First-principles data

GW (G0W0 from PBE) run on B3 zinc oxide, uniaxial ε_[111] = +1.6%, ε_⊥ = 0 finished: calculated E_gap = 1.60 eV [expt.: unstrained ZnO (zinc blende, F-43m): band gap 3.27 eV]
HSE06@PBE run on orthorhombic-I hafnium oxide (space group Pbca), biaxially strained by +1.6% in the (001) plane finished: calculated E_gap = 5.84 eV [expt.: unstrained HfO2 (amorphous): band gap 5.7 eV (electron energy loss spectroscopy)]
DFT (PBEsol) run on delta1-molybdenum mononitride, biaxially strained by +3% in the (0001) plane finished: calculated E_gap = 0.00 eV [expt.: unstrained MoN (hexagonal, ordered, P63mc): band gap 0 eV (a metal, no gap)]
DFT (PBE) run on CdS (space group P63/mmc), +3% biaxial strain in the (11-20) plane, other dimensions held finished: calculated E_gap = 0.24 eV [expt.: unstrained CdS (phase not stated): band gap 2.4 eV (bulk crystal)]
DFT-LDA run on Co₆MoTa (space group P4/mmm) finished: calculated E_gap = 0.00 eV
DFT-LDA run on NbSbTe₄ (space group P-6m2), uniaxial ε_[1-100] = +2.4%, ε_⊥ = 0 finished: calculated E_gap = 0.00 eV
DFT (PBE) run on Pt3Se4S2 (space group R3), +2% biaxial strain in the (0001) plane finished: calculated E_gap = 0.00 eV
PBEsol+D3(BJ) run on AuGaSSe, sheet finished: calculated E_gap = 0.00 eV